First-principles data

Crystal  Symmetry  Case  Functional  Remark  Result
Hf3Fe2In  P4/mmm  -  PET-OMat-S (machine-learned potential)  -  lowest q = 0 optical phonon frequency ν_opt (minus sign if imaginary) 47.73 cm⁻¹
Zr3Pd2In  P4/mmm  neutral antisite palladium on the indium sublattice, 24-atom supercell, elemental reference states  HSE06  doubtful: it includes the strain energy of another functional's geometry  formation energy E_f 0.16 eV